DFT results

lithiomarsturite (LiCa2Mn2Si5O14(OH)) was studied in r2SCAN+U, where its average QTAIM atomic volume of Li equals 3.3 Å^3, its average QTAIM atomic volume of Ca equals 11.8 Å^3, its average QTAIM atomic volume of Mn equals 10.0 Å^3, its average QTAIM atomic volume of H equals 1.1 Å^3, its average QTAIM atomic volume of Si equals 2.8 Å^3 and its average QTAIM atomic volume of O equals 15.6 Å^3.
B2 NaCl in Pm-3m was studied in r2SCAN, where its average QTAIM atomic volume of Na equals 9.6 Å^3 and its average QTAIM atomic volume of Cl equals 31.8 Å^3.